{"compound": "Mo2AsS2", "space_group": "P21/m", "method": "MS-PBEl", "computed VBM–CBM gap [eV]": 0.00}
{"compound": "Cr4Ga(110) slab", "space_group": "I4/m, No. 87", "system": "slab thickness = 9.0 Å", "method": "hybrid DFT (HSE06)", "computed VBM–CBM gap [eV]": 0.00}
{"compound": "BiMg3Y4(11-20) slab", "space_group": "R-3m, No. 166", "system": "slab thickness = 5.3 Å", "method": "hybrid DFT (HSE06)", "computed VBM–CBM gap [eV]": 0.00}
{"compound": "Br4Cs2Pb", "space_group": "C2/m, No. 12", "method": "hybrid DFT (HSE06)", "computed VBM–CBM gap [eV]": 3.70}
{"compound": "Cu2Rh2Zn3", "space_group": "R-3m, No. 166", "method": "hybrid DFT (HSE06)", "computed VBM–CBM gap [eV]": 0.00}
{"compound": "BiHfZr", "space_group": "I4mm, No. 107", "method": "hybrid DFT (HSE06)", "computed VBM–CBM gap [eV]": 0.00}
{"compound": "Ag2GaSnSr(010) slab", "space_group": "Imm2, No. 44", "system": "slab thickness = 9.0 Å", "method": "hybrid DFT (HSE06)", "computed VBM–CBM gap [eV]": 0.00}
{"compound": "BiHSrZn(11-20) slab", "space_group": "P3m1, No. 156", "system": "slab thickness = 13.5 Å", "method": "r2SCAN+D4", "computed VBM–CBM gap [eV]": 1.53}
{"compound": "HMgRaSb", "space_group": "P3m1, No. 156", "method": "hybrid DFT (HSE06)", "computed VBM–CBM gap [eV]": 2.32}
{"compound": "BaSr2CaS4", "space_group": "Cmmm", "method": "DFT (LDA)", "computed VBM–CBM gap [eV]": 2.06}
{"compound": "CaF6InNa", "space_group": "P3, No. 143", "method": "hybrid DFT (HSE06)", "computed VBM–CBM gap [eV]": 6.72}
{"compound": "Rb2MgI4", "space_group": "I4/mmm", "method": "hybrid DFT (HSE06)", "computed VBM–CBM gap [eV]": 3.55}
{"compound": "Mg2O4Si(010) slab", "space_group": "Fddd, No. 70", "system": "slab thickness = 11.6 Å", "method": "hybrid DFT (HSE06)", "computed VBM–CBM gap [eV]": 5.42, "experiment": "bulk Mg2O4Si (forsterite, Pnma): band gap 8.7 eV (300 K, normal-incidence specular reflectance)"}
{"compound": "CoHf2Ta2Zr", "space_group": "I-4m2, No. 119", "method": "hybrid DFT (HSE06)", "computed VBM–CBM gap [eV]": 0.00}
{"compound": "La4HfAs5", "space_group": "I4", "system": "(100) surface, 9.4 Å film", "method": "hybrid DFT (HSE06)", "computed VBM–CBM gap [eV]": 0.00}
{"compound": "Al2BiSb", "system": "slab cut parallel to the (110) plane, ~9 Å thick, outermost Bi replaced by As", "method": "HISS", "computed VBM–CBM gap [eV]": 1.40}
{"compound": "MgCu2SiTeS3", "space_group": "Pmn21", "method": "mBJ", "computed VBM–CBM gap [eV]": 1.85}
{"compound": "AgPd3Te", "space_group": "P2_1/m, No. 11", "method": "HISS", "computed VBM–CBM gap [eV]": 0.00}
{"compound": "Zn3Zr(0001) slab", "space_group": "P6_3/mmc, No. 194", "system": "slab thickness = 6.5 Å", "method": "r2SCAN+SOC", "computed VBM–CBM gap [eV]": 0.00}
{"compound": "BiBrSe", "space_group": "P3m1, No. 156", "system": "free-standing 2D crystal, 2-layer-thick film", "method": "HSE06+D3", "computed VBM–CBM gap [eV]": 1.88, "experiment": "bulk BiBrSe (Pnma): optical gap 1.54 eV (light polarised E perpendicular to c)"}
{"compound": "InPtTh(10-10) slab", "space_group": "P-62m, No. 189", "system": "slab thickness = 13.0 Å", "method": "N12", "computed VBM–CBM gap [eV]": 0.00}
{"compound": "Cu4MoPt5(110) slab", "space_group": "P4/mmm, No. 123", "system": "slab thickness = 7.8 Å", "method": "HSEsol", "computed VBM–CBM gap [eV]": 0.00}
{"compound": "Mg2ZnTe3", "space_group": "Cc", "system": "(010) surface, 13.4 Å film", "method": "DFT (LDA)", "computed VBM–CBM gap [eV]": 1.97}
{"compound": "ordered K0.2Na0.8I(100) slab", "space_group": "Immm, No. 71", "system": "slab thickness = 6.9 Å", "method": "HSE12", "computed VBM–CBM gap [eV]": 4.14}
{"compound": "TaCo2Ni", "space_group": "I-4m2", "method": "PBEsol+DMFT", "computed VBM–CBM gap [eV]": 0.00}
{"compound": "Au2GaSb(110) slab", "space_group": "I-42d, No. 122", "system": "slab thickness = 8.0 Å", "method": "hybrid DFT (HSE06)", "computed VBM–CBM gap [eV]": 0.00}
{"compound": "Pt3S2Se3Te", "space_group": "Cm, No. 8", "system": "free-standing 2D crystal, 2-layer-thick film", "method": "r2SCAN+D3(BJ)", "computed VBM–CBM gap [eV]": 0.71}
{"compound": "Ag3Pd(100) slab", "space_group": "Pmmn, No. 59", "system": "slab thickness = 11.6 Å", "method": "hybrid DFT (HSE06)", "computed VBM–CBM gap [eV]": 0.00}
{"compound": "Ba4FeGaSe2", "space_group": "Pm, No. 6", "method": "DFT (r2SCAN)", "computed VBM–CBM gap [eV]": 0.00}
{"compound": "BiC4Y8", "space_group": "C2/m, No. 12", "method": "MVS", "computed VBM–CBM gap [eV]": 0.00}
{"compound": "CrF6Mg", "space_group": "P312, No. 149", "method": "hybrid DFT (HSE06)", "computed VBM–CBM gap [eV]": 2.94}
{"compound": "Ga6Ir4Y", "system": "slab cut parallel to the (001) plane, ca. 9 Å thick, in the ordered crystal's own setting, outermost Ga sites occupied by Ge", "method": "hybrid DFT (HSE06)", "computed VBM–CBM gap [eV]": 0.00}